Computed values

At the DFT (LDA) level, the point defect Ga_Ge in CaNiAgGe (calcium nickel silver germanide) [P4/nmm] (on 1 of 8 sublattice sites) (remark: doubtful: it includes the strain energy of another functional's geometry) shows an energy of substitution of 0.23 eV.
According to SevenNet-0 (machine-learned potential), Ru substituting for Hf (15-fold site) in Hf5Ge3 [P63/mcm] (1 in 20) has an energy of substitution of 1.26 eV.
According to SevenNet-0 (machine-learned potential), the point defect Al_Zn (site 1 of 4) in MgZnSe2 (magnesium zinc selenide) [Cm] (on 1 of 8 sublattice sites) has an energy of substitution of -0.35 eV.
According to SCAN+rVV10, the point defect Sb_As (site 1 of 2) in Sc8GeAs5 [I-4] (on 1 of 10 sublattice sites) (remark: doubtful: it includes the strain energy of another functional's geometry) has an energy of substitution of 1.06 eV.
At the hybrid DFT (HSE06) level, the point defect Ag_Sr in antiperovskite Sr3SnO [Pm-3m] (on 1 of 24 sublattice sites) (remark: doubtful) shows an energy of substitution of 1.97 eV.
At the DFT-PBEsol level, the point defect Y_Sr in intermetallic Sr2Cu3InSn4 [C222] (on 1 of 6 sublattice sites) shows an energy of substitution of 0.22 eV.
According to DFT (r2SCAN), the point defect Nb_Al in L21 TiCo2Al (on 1 of 8 sublattice sites) has an energy of substitution of 1.57 eV.
According to DFT (LDA), the point defect Br_Se (site 3 of 4) in CsTi5Se8 (cesium titanium selenide) [C2/m] (on 1 of 16 sublattice sites) (remark: doubtful: it includes the strain energy of another functional's geometry) has an energy of substitution of -0.22 eV.